Computed values

[GGA-PBE] (110) RbCsFCl surface in #99, 12.6 Å thick film: ionization potential = 5.79 eV
[GGA-PBEsol] (001) Hf₂MgO₅ surface in #63, 10.4 Å thick film: ionization potential = 5.43 eV
[HSE06@PBE] (110) double perovskite barium yttrium tantalate surface in #225, 6.0 Å thick film: ionization potential = 6.13 eV
[PBE+D4] (112̄0) GaAlO₃ surface in #161, 7.3 Å thick film: ionization potential = 6.98 eV
[HSE06@PBE] cesium hexafluorobismuthate, thin (112̄0)-oriented layer, ~8 Å thick, outermost F replaced by H: ionization potential = 9.58 eV
[rVV10] ordered HfS₁.₅Se₀.₅ in #8, nanosheet, thickness of 2 layers: ionization potential = 6.04 eV
[GGA-PBE] indium monotelluride in #160, nanosheet, thickness of 2 layers (remark: doubtful): ionization potential = 4.99 eV
[GGA-PBEsol] (110) ordered Sc₀.₆Al₀.₄N surface in #12, 11.6 Å thick film: ionization potential = 4.64 eV
[rVV10] (001) monoclinic zinc tungstate surface, 10.0 Å thick film: ionization potential = 7.89 eV
[PBE+D3] In₃Sb₃SeS₅Te₃, nanosheet (remark: doubtful): ionization potential = 6.05 eV
[SCAN] Cs3HF2 in Immm, (001) surface, 19.2 Å film: ionization potential = 3.00 eV
[r²SCAN] (110) rock salt lead selenide surface, 10.8 Å thick film: ionization potential = 4.47 eV
[PBEsol+D3] (100) lanthanum aluminate surface in #140, 5.4 Å thick film: ionization potential = 5.66 eV
[revPBE+D3] BiSbSeTe₂ in #160, nanosheet, thickness of 2 layers (remark: doubtful): ionization potential = 5.18 eV
[DFT-LDA] (112̄0) Al₂InSb₃ surface in #156, 4.4 Å thick film: ionization potential = 5.22 eV
[GGA-PBEsol] vanadium tetrafluoride, nanosheet: ionization potential = 7.21 eV